First-principles data

Crystal & System & Functional & Remark & Initial-state ΔBE(Zn 1s) vs. the Zn mean in the defect-free film [eV] & Defect-induced initial-state shift in the Zn 1s binding energy of the same atom [eV] \\
\hline
amorphous InGaZnO4 & Zn atom (bonded to 4 O; 2.97 Å from the defect) at an O vacancy holding two H (charge +2; as one H on metal and a hydroxyl; the missing O was bonded to 1 In, 1 Ga and 1 Zn; nearest metals Ga at 1.8 Å, In at 2.4 Å, Zn at 2.5 Å, Zn at 3.0 Å and Ga at 3.6 Å) & r2SCAN & not checked against measurements; a learned potential made the glass; without the cell's charged background, about 0.2 eV higher per unit of positive charge; with the core hole its sign may differ & 0.38 & -0.07 \\